Calculated properties

zinc-blende ZnS (F-43m), N_i, with the pure elements as reservoirs | DFT-HSE06 (remark: a lower state may be missing; not checked against measurements) | defect formation energy with E_F halfway between the VBM and CBM 4.01 eV | energetically most favorable charge state, Fermi level halfway between VBM and CBM 0.00 e | E_f(q = +1, E_F = E_VBM) 2.89 eV | E_f(q = 0, E_F = E_VBM) 4.01 eV | E_f(q = -1, E_F = E_VBM) 6.38 eV
amorphous In-Ga-Zn oxide (In:Ga:Zn = 5:1:6), O atom (bonded to 2 In and 2 Zn; 3.15 Å from the defect) at an O vacancy (charge +2; the missing O was bonded to 4 Zn; nearest metals Zn at 2.0 Å, Zn at 2.1 Å, Zn at 2.1 Å, Zn at 2.3 Å and Ga at 3.3 Å) | DFT-r2SCAN (remark: such values missed their lab check; a learned potential made the glass) | electric quadrupole coupling constant C_Q of the O-17 nucleus -1.77 MHz | quadrupolar asymmetry parameter η_Q 0.62
amorphous Ga-Zn oxide (Ga:Zn = 5:1), O atom (bonded to 3 Ga; 3.10 Å from the defect) at an O vacancy holding two H (charge +2; as one H on metal and a hydroxyl; the missing O was bonded to 3 Ga; nearest metals Ga at 1.6 Å, Ga at 2.6 Å, Ga at 3.0 Å, Ga at 3.3 Å and Ga at 3.3 Å) | LAK on r2SCAN geometries (remark: such values missed their lab check; a learned potential made the glass) | electric quadrupole coupling constant C_Q of the O-17 nucleus 5.58 MHz
argutite (germanium dioxide), Fe diffusing interstitially, path: the lowest for long-range travel along one line, charge +2 | DFT-r2SCAN (remark: a change of spin could lower the barrier; not checked against measurements) | E_m 0.66 eV | volume of migration, defined as +∂E_m/∂p 3.0 Å³
elementary step Mo(cyclo[CCHCHCHCH])* → Mo* + cyclo[CCHCHCHCH]* over Mo5Si3(110) with Si termination | harmonic transition-state theory on optB88-vdW//rev-vdW-DF2 (remark: the same calculation in rev-vdW-DF2 missed its lab check on barriers; a much lower path may exist; DFT didn't follow the whole path) | log10 of the rate constant of the forward reaction in s⁻¹ at 200 °C -13.6 | log10 of the rate constant of the forward reaction in s⁻¹ at 300 °C -9.0 | log10 of the rate constant of the forward reaction in s⁻¹ at 400 °C -5.7 | log10 of the reverse rate constant in s⁻¹ at 300 °C, per site at unit coverages 4.6
CH3OH(ads) → CH2OH(ads) + H(ads) on MeCp-covered Ru(0001) (1.9 MeCp/nm²), 1.59 nm² cell | r2SCAN+rVV10//rev-vdW-DF2 (remark: not checked against measurements) | reaction energy E_rxn, non-interacting separate adsorbates -0.46 eV
formation of RhHClF(CO) from RhCl(CO) and HF by gas-phase oxidative addition | transition-state theory with Eckart tunneling on ωB97M-V//ωB97X-D3(BJ) (remark: this method missed its lab check on rates; needs a change of spin, so may be far slower; another path, which needs no crossing of spins, may set the rate; may be far slower at low pressure) | decadic logarithm of the fraction of reactive collisions for the singlet pathway in the infinite-pressure limit at 100 °C -11.8 | decadic logarithm of the fraction of reactive collisions for the singlet pathway in the infinite-pressure limit at 200 °C -10.0 | decadic logarithm of the fraction of reactive collisions for the singlet pathway in the infinite-pressure limit at 300 °C -8.8 | decadic logarithm of the fraction of reactive collisions for the singlet pathway in the infinite-pressure limit at 400 °C -7.9
the aqueous oxidation of the Si-Si bond of SiF-Si at a corner of a ten-atom cage cut from silicon and capped with H, as on a (111) face (a cluster model of silicon) by HO2⁻, 3 further explicit waters, etchant at 1 mol/L, multistep oxidation | PBE0-D3(BJ)/SMD//B3LYP-D4 (remark: this method missed its lab check) | intermediate Gibbs free energy w.r.t. reactants at infinite separation (unbroken bond, 25 °C) 10.6 kJ/mol | G_rel of TS2 (Si–O formation + Si–Si scission + O–O scission + H transfer, 25 °C, zero at isolated reactants) 34.2 kJ/mol